We ran TASK on WSrKRbO$_{5}$ (P4/nmm) and found that its calculated TASK lowest direct band gap minus fundamental band gap is 0.00 eV. When AcAlCaO$_{4}$ (I4mm) is calculated with TASK, the calculated TASK lowest direct band gap minus fundamental band gap is 0.55 eV. We ran TASK on MgB2O4 (P21/c) and found that its calculated TASK lowest direct band gap minus fundamental band gap is 0.33 eV. We ran TASK on AgLi$_{3}$O$_{2}$ (Iba2) and found that its calculated TASK lowest direct band gap minus fundamental band gap is 0.27 eV.